{"formula": "cubic AlNi", "sg": "Pm-3m, #221", "case": "[110] tensile deformation with full transverse and shear relaxation", "xc": "r2SCAN", "transverse strain (perpendicular to the load and to [001], at 1% tensile strain) [%]": 0.1, "transverse strain (perpendicular to the load and to [001], at 2.5% tensile strain) [%]": 0.3, "transverse strain (perpendicular to the load and to [001], at 5% tensile strain) [%]": 0.6, "transverse strain (perpendicular to the load and to [001], at 7.5% tensile strain) [%]": 0.8}
{"formula": "cubic Al", "sg": "Fm-3m, #225", "case": "uniaxial tension along [100] superimposed on a constant hydrostatic tensile stress of 2 GPa, other stress components relaxed, stress and strain relative to the hydrostatic state", "xc": "r2SCAN", "remark": "past the first instability in r2SCAN", "transverse strain (along [010], at 20% tensile strain) [%]": -3.5, "transverse strain (along [010], at 22.5% tensile strain) [%]": -3.6, "transverse strain (along [010], at 25% tensile strain) [%]": -3.7, "transverse strain (along [010], at 27.5% tensile strain) [%]": -3.8, "transverse strain (along [010], at 30% tensile strain) [%]": -4.0, "transverse strain (along [010], at 32.5% tensile strain) [%]": -4.1}
{"formula": "GaAs", "sg": "F-43m", "case": "ordered alloy with P on 1 of 8 As sites, neutral Ga8As7P cell of symmetry F-43m, in tension along [111], other stresses relaxed", "xc": "r2SCAN", "transverse strain (along [1-10], at 15% tensile strain) [%]": -1.3, "transverse strain (along [1-10], at 17.5% tensile strain) [%]": -1.3}
{"formula": "AlN", "sg": "P6_3mc, #186", "case": "ordered alloy with Y on 1 of 6 Al sites, WZ structure, P31m Al5YN6 cell, charge state q = 0, tension ∥ [0001], other σij = 0", "xc": "r2SCAN", "transverse strain (along [2-1-10], at 1% tensile strain) [%]": -0.2, "transverse strain (along [2-1-10], at 2.5% tensile strain) [%]": -0.5, "transverse strain (along [2-1-10], at 5% tensile strain) [%]": -1.0, "transverse strain (along [2-1-10], at 7.5% tensile strain) [%]": -1.4, "transverse strain (along [2-1-10], at 10% tensile strain) [%]": -1.7, "transverse strain (along [2-1-10], at 12.5% tensile strain) [%]": -2.0}
{"formula": "cubic Ge", "sg": "Fd-3m, #227", "case": "[210] tensile deformation with full transverse and shear relaxation", "xc": "r2SCAN", "transverse strain (along [001], at 1% tensile strain) [%]": -0.3, "transverse strain (along [001], at 2.5% tensile strain) [%]": -0.8, "transverse strain (along [001], at 5% tensile strain) [%]": -1.5, "transverse strain (along [001], at 7.5% tensile strain) [%]": -2.3, "transverse strain (along [001], at 10% tensile strain) [%]": -3.2, "transverse strain (along [001], at 12.5% tensile strain) [%]": -3.9}
{"formula": "Cu", "sg": "Fm-3m", "case": "in compression along [100], other stresses relaxed", "xc": "r2SCAN", "transverse strain (perpendicular to the load and to [010], at 0.8% compressive strain) [%]": 0.3, "transverse strain (perpendicular to the load and to [010], at 2% compressive strain) [%]": 0.9, "transverse strain (perpendicular to the load and to [010], at 4% compressive strain) [%]": 1.8, "transverse strain (perpendicular to the load and to [010], at 6% compressive strain) [%]": 2.9, "transverse strain (perpendicular to the load and to [010], at 7% compressive strain) [%]": 3.4, "transverse strain (perpendicular to the load and to [010], at 7.5% compressive strain) [%]": 3.7}
{"formula": "CoSi2", "sg": "Fm-3m", "case": "fluorite-type structure, under a constant hydrostatic pressure of 4 GPa, in tension along [100], other stresses relaxed, stress and strain counted from the hydrostatic state", "xc": "r2SCAN", "remark": "run without spin, though a magnetic state lies lower at the highest stress; past the first instability in r2SCAN", "transverse strain (along [010], at 60% tensile strain) [%]": -10.6, "transverse strain (along [010], at 62.5% tensile strain) [%]": -10.7, "transverse strain (along [010], at 65% tensile strain) [%]": -10.8, "transverse strain (along [010], at 67.5% tensile strain) [%]": -10.9}
{"formula": "tetragonal AlTi", "sg": "P4/mmm, #123", "case": "L10 structure, in tension along [001], other stresses relaxed", "xc": "r2SCAN", "remark": "past the first instability in r2SCAN", "transverse strain (perpendicular to the load and to [100], at 35% tensile strain) [%]": -5.4, "transverse strain (perpendicular to the load and to [100], at 37.5% tensile strain) [%]": -5.5, "transverse strain (perpendicular to the load and to [100], at 40% tensile strain) [%]": -5.6, "transverse strain (perpendicular to the load and to [100], at 42.5% tensile strain) [%]": -5.7, "transverse strain (perpendicular to the load and to [100], at 45% tensile strain) [%]": -5.8}
{"formula": "cubic C", "sg": "Fd-3m, #227", "case": "[111] tensile deformation with full transverse and shear relaxation", "xc": "r2SCAN", "transverse strain (along [1-10], at 1% tensile strain) [%]": 0.0, "transverse strain (along [1-10], at 2.5% tensile strain) [%]": -0.1, "transverse strain (along [1-10], at 5% tensile strain) [%]": -0.2, "transverse strain (along [1-10], at 7.5% tensile strain) [%]": -0.3, "transverse strain (along [1-10], at 10% tensile strain) [%]": -0.4, "transverse strain (along [1-10], at 12.5% tensile strain) [%]": -0.5}
{"formula": "cubic Au", "sg": "Fm-3m, #225", "case": "[110] tensile deformation with full transverse and shear relaxation", "xc": "r2SCAN", "transverse strain (perpendicular to the load and to [001], at 7.5% tensile strain) [%]": -0.4}
{"formula": "hexagonal Ti", "sg": "P6_3/mmc, #194", "case": "[10-10] tensile deformation with full transverse and shear relaxation", "xc": "r2SCAN", "remark": "in r2SCAN the structure is unstable, or nearly so, even before it's strained; run without spin, though a magnetic state lies lower at the highest stress", "transverse strain (perpendicular to the load and to [-12-10], at 15% tensile strain) [%]": -7.2, "transverse strain (perpendicular to the load and to [-12-10], at 17.5% tensile strain) [%]": -9.0, "transverse strain (perpendicular to the load and to [-12-10], at 20% tensile strain) [%]": -10.6, "transverse strain (perpendicular to the load and to [-12-10], at 22.5% tensile strain) [%]": -12.4, "transverse strain (perpendicular to the load and to [-12-10], at 25% tensile strain) [%]": -14.3}
{"formula": "hexagonal Si3N4", "sg": "P6_3/m, #176", "case": "β-Si3N4 structure, uniaxial tensile stress along [10-10]", "xc": "r2SCAN", "transverse strain (perpendicular to the load and to [0001], at 15% tensile strain) [%]": -5.4, "transverse strain (perpendicular to the load and to [0001], at 17.5% tensile strain) [%]": -6.0, "transverse strain (perpendicular to the load and to [0001], at 20% tensile strain) [%]": -6.6, "transverse strain (perpendicular to the load and to [0001], at 21.2% tensile strain) [%]": -6.7, "transverse strain (perpendicular to the load and to [0001], at 21.6% tensile strain) [%]": -6.7, "transverse strain (perpendicular to the load and to [0001], at 21.9% tensile strain) [%]": -6.7}
{"formula": "InP", "sg": "F-43m, #216", "case": "ordered alloy with Ga on 1 of 4 In sites, neutral In3GaP4 supercell, space group P-43m, uniaxial tension along [111], all other stress components relaxed", "xc": "r2SCAN", "transverse strain (along [1-10], at 1% tensile strain) [%]": -0.2, "transverse strain (along [1-10], at 2.5% tensile strain) [%]": -0.5, "transverse strain (along [1-10], at 5% tensile strain) [%]": -0.9, "transverse strain (along [1-10], at 7.5% tensile strain) [%]": -1.3, "transverse strain (along [1-10], at 10% tensile strain) [%]": -1.6, "transverse strain (along [1-10], at 12.5% tensile strain) [%]": -1.8}
{"formula": "rhombohedral NbLiO3", "sg": "R3c, #161", "case": "LiNbO3 prototype, [10-10] compression, all other stresses zero", "xc": "r2SCAN", "transverse strain (perpendicular to the load and to [-12-10], at 12% compressive strain) [%]": 3.8, "transverse strain (perpendicular to the load and to [-12-10], at 14% compressive strain) [%]": 4.6, "transverse strain (perpendicular to the load and to [-12-10], at 16% compressive strain) [%]": 5.4}
{"formula": "tetragonal WSi2", "sg": "I4/mmm, #139", "case": "C11b structure, uniaxial compression along [110], all other stress components relaxed", "xc": "r2SCAN", "transverse strain (perpendicular to the load and to [001], at 0.8% compressive strain) [%]": 0.1, "transverse strain (perpendicular to the load and to [001], at 2% compressive strain) [%]": 0.2, "transverse strain (perpendicular to the load and to [001], at 4% compressive strain) [%]": 0.5, "transverse strain (perpendicular to the load and to [001], at 6% compressive strain) [%]": 0.7, "transverse strain (perpendicular to the load and to [001], at 8% compressive strain) [%]": 0.9, "transverse strain (perpendicular to the load and to [001], at 10% compressive strain) [%]": 1.2}
{"formula": "cubic Mo", "sg": "Im-3m, #229", "case": "[221] tensile deformation with full transverse and shear relaxation", "xc": "r2SCAN", "transverse strain (perpendicular to the load and to [1-10], at 1% tensile strain) [%]": -0.2, "transverse strain (perpendicular to the load and to [1-10], at 2.5% tensile strain) [%]": -0.6, "transverse strain (perpendicular to the load and to [1-10], at 5% tensile strain) [%]": -1.2, "transverse strain (perpendicular to the load and to [1-10], at 7.5% tensile strain) [%]": -1.9, "transverse strain (perpendicular to the load and to [1-10], at 10% tensile strain) [%]": -2.6, "transverse strain (perpendicular to the load and to [1-10], at 12.5% tensile strain) [%]": -3.4}
{"formula": "tetragonal MoSi2", "sg": "I4/mmm, #139", "case": "C11b structure, uniaxial compression along [001], all other stress components relaxed", "xc": "r2SCAN", "transverse strain (along [100], at 0.8% compressive strain) [%]": 0.1, "transverse strain (along [100], at 2% compressive strain) [%]": 0.4, "transverse strain (along [100], at 4% compressive strain) [%]": 0.7, "transverse strain (along [100], at 6% compressive strain) [%]": 1.1, "transverse strain (along [100], at 8% compressive strain) [%]": 1.6, "transverse strain (along [100], at 10% compressive strain) [%]": 2.1}
{"formula": "hexagonal TaN", "sg": "P-6m2, #187", "case": "WC prototype, [10-10] compression, all other stresses zero", "xc": "r2SCAN", "transverse strain (along [-12-10], at 12% compressive strain) [%]": 5.0, "transverse strain (along [-12-10], at 14% compressive strain) [%]": 6.6, "transverse strain (along [-12-10], at 16% compressive strain) [%]": 8.7, "transverse strain (along [-12-10], at 16.6% compressive strain) [%]": 9.5, "transverse strain (along [-12-10], at 18% compressive strain) [%]": 12.2, "transverse strain (along [-12-10], at 20% compressive strain) [%]": 26.7}
{"formula": "Si", "sg": "Fd-3m, #227", "case": "ordered alloy with Sn on 1 of 32 Si sites, neutral Si31Sn supercell, space group I-43m, uniaxial tension along [111], all other stress components relaxed", "xc": "r2SCAN", "transverse strain (along [1-10], at 15% tensile strain) [%]": -1.5, "transverse strain (along [1-10], at 17.5% tensile strain) [%]": -1.7, "transverse strain (along [1-10], at 20% tensile strain) [%]": -1.8, "transverse strain (along [1-10], at 22.5% tensile strain) [%]": -1.7}
{"formula": "rhombohedral Al2O3", "sg": "R-3c, #167", "case": "corundum structure, uniaxial compression along [2-1-10], all other stress components relaxed", "xc": "r2SCAN", "transverse strain (along [01-10], at 12% compressive strain) [%]": 6.4, "transverse strain (along [01-10], at 13% compressive strain) [%]": 7.7, "transverse strain (along [01-10], at 14% compressive strain) [%]": 10.8}
{"formula": "AlAs", "sg": "F-43m", "case": "in tension along [110], other stresses relaxed", "xc": "r2SCAN", "transverse strain (perpendicular to the load and to [001], at 15% tensile strain) [%]": 0.2, "transverse strain (perpendicular to the load and to [001], at 17.5% tensile strain) [%]": 0.3, "transverse strain (perpendicular to the load and to [001], at 20% tensile strain) [%]": 0.3, "transverse strain (perpendicular to the load and to [001], at 22.5% tensile strain) [%]": 0.4, "transverse strain (perpendicular to the load and to [001], at 25% tensile strain) [%]": 0.4, "transverse strain (perpendicular to the load and to [001], at 27.5% tensile strain) [%]": 0.2}
{"formula": "hexagonal Co", "sg": "P6_3/mmc, #194", "case": "compression ∥ [10-10], all other σij = 0", "xc": "PBEsol", "transverse strain (along [-12-10], at 0.8% compressive strain) [%]": 0.3, "transverse strain (along [-12-10], at 2% compressive strain) [%]": 0.9, "transverse strain (along [-12-10], at 4% compressive strain) [%]": 2.1, "transverse strain (along [-12-10], at 6% compressive strain) [%]": 3.6, "transverse strain (along [-12-10], at 8% compressive strain) [%]": 6.1, "transverse strain (along [-12-10], at 8.4% compressive strain) [%]": 6.8}
{"formula": "Al3Sc", "sg": "Pm-3m", "case": "L12 structure, in tension along [110], other stresses relaxed", "xc": "r2SCAN", "transverse strain (along [001], at 1% tensile strain) [%]": -0.2, "transverse strain (along [001], at 2.5% tensile strain) [%]": -0.4, "transverse strain (along [001], at 5% tensile strain) [%]": -0.9, "transverse strain (along [001], at 7.5% tensile strain) [%]": -1.6, "transverse strain (along [001], at 10% tensile strain) [%]": -2.6, "transverse strain (along [001], at 12.5% tensile strain) [%]": -3.5}
{"formula": "cubic Ta", "sg": "Im-3m, #229", "case": "relaxed [111] tensile loading at a fixed hydrostatic pressure of 4 GPa, with the pressurized crystal as the stress and strain reference", "xc": "r2SCAN", "remark": "the structure may change to another form before the highest stress; past the first instability in r2SCAN", "transverse strain (along [1-10], at 22.5% tensile strain) [%]": -6.2, "transverse strain (along [1-10], at 25% tensile strain) [%]": -6.7, "transverse strain (along [1-10], at 27.5% tensile strain) [%]": -7.1, "transverse strain (along [1-10], at 30% tensile strain) [%]": -7.5, "transverse strain (along [1-10], at 32.5% tensile strain) [%]": -8.0, "transverse strain (along [1-10], at 35% tensile strain) [%]": -8.4}